Computed values

AlN (aluminum nitride), Ir substituting for Al (IrAl), charge -1, spin 3/2, about C3v symmetry, nucleus: Al with 4 N at 1.84 to 1.91 Å, 3.01 Å from the atom with the most spin, mean of 3 alike
functional: PBEsol on HSE06 geometries
²⁷Al C$_{Q}$: -4.43 MHz
Voronoi spin population of the atom: 0.016 electrons

sapphire (alumina), Ge-O pair (Ge$_{Al}$–O$_{i}$), charge 0, spin 1/2, about C1 symmetry, nucleus: Al with 7 O at 1.85 to 2.15 Å, 1.87 Å from the atom with the most spin
functional: DFT-HSE06
remark: this charge is never the stable one
²⁷Al C$_{Q}$: 2.36 MHz
quadrupole asymmetry parameter: 0.14
Voronoi spin population of the atom: -0.008 electrons
s contribution to the site's PAW-sphere spin magnetisation: -0.003 electrons
local p-channel spin population (PAW-sphere projection): -0.004 electrons
N$_{d}$↑ − N$_{d}$↓ in the atom's PAW sphere: -0.001 electrons